According to MACE-MPA-0 (machine-learned potential), HfMoSi$_4$ [P4/mmm, no. 123] has a volume of 14.4 Å³/atom. According to PET-OMAD-S (machine-learned potential), cubic AlP has a bulk modulus of 83 GPa. Experiment gives AlP (F-43m) a bulk modulus of 95 GPa. According to GGA-PBEsol, CdMg$_2$Bi$_2$ [P-3m1, no. 164] has a lowest optical phonon at the zone centre (negative if imaginary) of 44.57 cm⁻¹. According to GGA-PBEsol, TiTaNbC$_3$ [I4mm, no. 107] has a lattice constant a of 3.115 Å, a lattice constant c of 13.18 Å, a density of 9.291 g/cm³ and a mean distance to the nearest neighbour of 2.162 Å. According to LDA, ZrCoP [F-43m, no. 216] has a lowest optical phonon at the zone centre (negative if imaginary) of 269.7 cm⁻¹. At the GGA-PBE level, SnAs [I4mm, no. 107] shows a density of states within about 0.2 eV of the Fermi level of 0.281 states/eV per atom, a mean Fermi velocity of 12.69 10⁵ m/s, a Drude plasma energy (mean over directions) of 6.913 eV, a Drude plasma energy (in the basal plane) of 8.271 eV, a Drude plasma energy (along c) of 2.557 eV and a resistivity times mean free path, ρλ (mean over directions) of 13.47 10⁻¹⁶ Ω m². According to GGA-PBE, ScAlN$_2$ [R3m, no. 160] (uniaxial strain ∥ [1-100]: +0.5%) (remark: doubtful) has a mean electron effective mass of 1.77 m_e. According to GGA-PBEsol, B2NAs [P-4m2] (-3% uniaxial strain along [110]) has a lowest optical phonon at the zone centre (negative if imaginary) of 303.6 cm⁻¹. At the SevenNet-0 (machine-learned potential) level, LiZnSb [P4/nmm, no. 129] shows a lowest optical phonon at the zone centre (negative if imaginary) of 38.74 cm⁻¹. According to PET-MAD-S 1.6 (machine-learned potential), TiWMoC$_2$ [R3m, no. 160] has a volume of 11.6 Å³/atom. According to GGA-PBEsol, TaRuRhCu [P4mm, no. 99] (at the lattice parameters of TaRuRhAl) has a density of states within about 0.2 eV of the Fermi level of 0.528 states/eV per atom, a mean Fermi velocity of 3.791 10⁵ m/s, a Drude plasma energy (mean over directions) of 4.117 eV, a Drude plasma energy (in the basal plane) of 4.496 eV, a Drude plasma energy (along c) of 3.228 eV and a resistivity times mean free path, ρλ (mean over directions) of 14.29 10⁻¹⁶ Ω m². At the GGA-PBEsol level, NaTl-type LiGa ((001) biaxial strain, ε = -2%) (remark: doubtful) shows a phonon-limited resistivity at 300 K of 37.2 μΩ cm. According to WC, TiTaCu$_2$ [Pmmm, no. 47] (at the lattice parameters of TiTaAl$_2$) has a density of states within about 0.2 eV of the Fermi level of 1.095 states/eV per atom and a mean Fermi velocity of 3.673 10⁵ m/s. According to GGA-PBE, zinc-blende CdS has a bulk modulus of 53 GPa. Experiment gives CdS (hexagonal, P63mc) a bulk modulus of 59 GPa (polycrystal, 293 K). According to GGA-PBEsol, α-Zr [P6$_3$/mmc, no. 194] has a resistivity times mean free path, ρλ (in the basal plane) of 15.08 10⁻¹⁶ Ω m² and a resistivity times mean free path, ρλ (along c) of 9.155 10⁻¹⁶ Ω m². According to rSCAN, ScInN2 [P-4m2] (+1% biaxial strain in the (001) plane) has a mean electron effective mass of 0.28 m_e.